## monoclinic Y3RhGe3 (C2/m, #12)
r2SCAN meta-GGA results
states at the Fermi level per eV per atom of its element (Y 4d): 0.54
states at the Fermi level per eV per atom of its element (Rh 4d): 0.61
states at the Fermi level per eV per atom of its element (Ge 4s): 0.012
states at the Fermi level per eV per atom of its element (Ge 4p): 0.25